Calculated properties

- C2H2 on Co/Si-terminated CoSi(100): r2SCAN+rVV10//rev-vdW-DF2 (remark: the same calculation in rev-vdW-DF2 missed its lab check on binding energies; the slab's lower magnetic state isn't used) harmonic free energy of adsorption at 10 Pa and 200 °C -0.97 eV, harmonic free energy of adsorption at 10 Pa and 300 °C -0.71 eV, harmonic free energy of adsorption at 10 Pa and 400 °C -0.45 eV
- AlI_ads on molybdenum (111): r2SCAN+rVV10//rev-vdW-DF2 (remark: the same calculation in rev-vdW-DF2 missed its lab check on binding energies) harmonic free energy of adsorption at 10 Pa and 200 °C -3.22 eV, harmonic free energy of adsorption at 10 Pa and 300 °C -2.97 eV, harmonic free energy of adsorption at 10 Pa and 400 °C -2.72 eV
- SiBr2(CH3)2 adsorbed on W(110): rev-vdW-DF2 (remark: this method missed its lab check on binding energies) harmonic free energy of adsorption at 10 Pa and 200 °C 0.37 eV, harmonic free energy of adsorption at 10 Pa and 300 °C 0.62 eV, harmonic free energy of adsorption at 10 Pa and 400 °C 0.87 eV
- CH2CCH2_ads on ruthenium (10-11): optB88-vdW//rev-vdW-DF2 (remark: the same calculation in rev-vdW-DF2 missed its lab check on binding energies) harmonic free energy of adsorption at 10 Pa and 200 °C -1.42 eV, harmonic free energy of adsorption at 10 Pa and 300 °C -1.14 eV, harmonic free energy of adsorption at 10 Pa and 400 °C -0.87 eV
- SiH3CH3 on Si-terminated HfSi(210) (b < c < a setting): r2SCAN+rVV10//rev-vdW-DF2 (remark: the same calculation in rev-vdW-DF2 missed its lab check on binding energies) harmonic free energy of adsorption at 10 Pa and 200 °C -0.13 eV, harmonic free energy of adsorption at 10 Pa and 300 °C 0.13 eV, harmonic free energy of adsorption at 10 Pa and 400 °C 0.37 eV
- C2H2 on a tetragonal MoSi2(110) surface terminated by both Mo and Si atoms: r2SCAN+rVV10//rev-vdW-DF2 (remark: the same calculation in rev-vdW-DF2 missed its lab check on binding energies) harmonic free energy of adsorption at 10 Pa and 200 °C -2.03 eV, harmonic free energy of adsorption at 10 Pa and 300 °C -1.77 eV, harmonic free energy of adsorption at 10 Pa and 400 °C -1.50 eV
- BH2OC(CF3)(CHC(CF3)(O)) adsorbed on the Ir (211) facet: r2SCAN+rVV10//rev-vdW-DF2 (remark: the same calculation in rev-vdW-DF2 missed its lab check on binding energies; a bond is so stretched that an adsorbate may be little more than its pieces; some starts fell apart, so it may be short-lived) harmonic free energy of adsorption at 10 Pa and 200 °C -2.06 eV, harmonic free energy of adsorption at 10 Pa and 300 °C -1.78 eV, harmonic free energy of adsorption at 10 Pa and 400 °C -1.49 eV
- N2 adsorbed on Al-terminated RuAl(100): r2SCAN+rVV10//rev-vdW-DF2 (remark: the same calculation in rev-vdW-DF2 missed its lab check on binding energies) harmonic free energy of adsorption at 10 Pa and 200 °C 0.54 eV, harmonic free energy of adsorption at 10 Pa and 300 °C 0.79 eV, harmonic free energy of adsorption at 10 Pa and 400 °C 1.05 eV
- CH2CCH2 on Si-terminated tetragonal WSi2(112): RPBE//rev-vdW-DF2 (remark: the same calculation in rev-vdW-DF2 missed its lab check on binding energies) harmonic free energy of adsorption at 10 Pa and 200 °C 0.09 eV, harmonic free energy of adsorption at 10 Pa and 300 °C 0.37 eV, harmonic free energy of adsorption at 10 Pa and 400 °C 0.64 eV
- atomic F adsorbed on Si-terminated C49-TiSi2(021) (axes a < c < b): rev-vdW-DF2 (remark: this method missed its lab check on binding energies) harmonic free energy of adsorption at 10 Pa and 200 °C -4.19 eV, harmonic free energy of adsorption at 10 Pa and 300 °C -3.98 eV, harmonic free energy of adsorption at 10 Pa and 400 °C -3.77 eV
- TaCl3* on Si-terminated TaSi2(10-12): RPBE//rev-vdW-DF2 (remark: the same calculation in rev-vdW-DF2 missed its lab check on binding energies; the surface itself rearranges; may be bound too weakly, as this method favours another spin) harmonic free energy of adsorption at 10 Pa and 200 °C -1.57 eV, harmonic free energy of adsorption at 10 Pa and 300 °C -1.29 eV, harmonic free energy of adsorption at 10 Pa and 400 °C -1.01 eV
- CH3I_ads on rhodium (111): rev-vdW-DF2 (remark: this method missed its lab check on binding energies) harmonic free energy of adsorption at 10 Pa and 200 °C -0.08 eV, harmonic free energy of adsorption at 10 Pa and 300 °C 0.14 eV, harmonic free energy of adsorption at 10 Pa and 400 °C 0.35 eV
- atomic Cl adsorbed on Sc/Si-terminated ScSi(010) (axes c < a < b): rev-vdW-DF2 (remark: this method missed its lab check on binding energies; the program warned about an electronic state) harmonic free energy of adsorption at 10 Pa and 200 °C -3.85 eV, harmonic free energy of adsorption at 10 Pa and 300 °C -3.65 eV, harmonic free energy of adsorption at 10 Pa and 400 °C -3.45 eV
- Al(Me-amd)(CH3)2 on the Al/Co-terminated CoAl(110) surface, Me-amd: N,N'-dimethylacetamidinate: r2SCAN+rVV10//rev-vdW-DF2 (remark: the same calculation in rev-vdW-DF2 missed its lab check on binding energies; a bond is so stretched that an adsorbate may be little more than its pieces; the slab's lower magnetic state isn't used) harmonic free energy of adsorption at 10 Pa and 200 °C -0.77 eV, harmonic free energy of adsorption at 10 Pa and 300 °C -0.44 eV, harmonic free energy of adsorption at 10 Pa and 400 °C -0.11 eV
- Co(C5H7O2)2 adsorbed on the (0001) facet of Co, acac: acetylacetonate: r2SCAN+rVV10//rev-vdW-DF2 (remark: the same calculation in rev-vdW-DF2 missed its lab check on binding energies; its magnetic state may differ from rev-vdW-DF2's; may be bound too weakly, as this method favours another spin) harmonic free energy of adsorption at 10 Pa and 200 °C -1.03 eV, harmonic free energy of adsorption at 10 Pa and 300 °C -0.68 eV, harmonic free energy of adsorption at 10 Pa and 400 °C -0.33 eV
- HiPr-amd adsorbed on Ni-terminated δ-Ni2Si(100) (axes b < a < c), HiPr-amd: N,N'-diisopropylacetamidine: r2SCAN+rVV10//rev-vdW-DF2 (remark: the same calculation in rev-vdW-DF2 missed its lab check on binding energies) harmonic free energy of adsorption at 10 Pa and 200 °C -0.69 eV, harmonic free energy of adsorption at 10 Pa and 300 °C -0.37 eV, harmonic free energy of adsorption at 10 Pa and 400 °C -0.05 eV